GGA-PBEsol run on ScInY2N4 (space group C2/m) finished: mean electron mass = 0.37 electron masses